DFT results

Cu₂₀Zn₃Be₇O₄₀ (space group P3m1)
functional: r²SCAN
shear elastic modulus: 85 GPa
elastic modulus: 223 GPa

SrHfAs₂ (space group R3̄m)
functional: a learned potential, on a structure that the potential relaxed and DFT didn't
mean atomic volume of the structure optimised with a machine-learned potential and not with DFT: 24.21 Å³ per atom
MLIP formation energy (MLIP-relaxed structure, no DFT relaxation): -1.297 eV atom⁻¹
energy relative to competing phases from a machine-learning potential, on a geometry optimized with the potential but not with DFT: -78 meV atom⁻¹

Sr₂Y₂O₅ (space group Pnma)
functional: r²SCAN
volumetric mass density: 4.72 g/cm³
energy above the lowest-energy combination of other phases: 100 meV atom⁻¹
energy of cohesion: 6.27 eV atom⁻¹

CsZnSb (space group P6₃/mmc)
functional: G0W0 with spin-orbit coupling
calculated energy band gap: 1.08 eV

P₄Se₂S₈ (space group I4₁/amd)
functional: TASK
calculated energy band gap: 3.26 eV

TaV₂ Laves phase (space group Fd3̄m)
functional: r²SCAN
formation energy: -0.12 eV atom⁻¹

K₃Ba₃Fe₈Co₄As₁₂ (space group Cmmm), double counting: fixed, bands: r2scan, kelvin: 600
functional: r²SCAN+DMFT at 600 K with a fixed double counting
relative DMFT spectral weight of the magnetic ions at the poorer gap edge (taken as 0 for no gap or a gap set by a wide band): 0.00 %

Mn₂Co₁₂P₇ (space group P2₁/m)
functional: r²SCAN
volumetric mass density: 7.41 g/cm³
energy above the lowest-energy combination of other phases: -1 meV atom⁻¹
energy of cohesion: 4.65 eV atom⁻¹
N(EF): 0.21 per eV per atom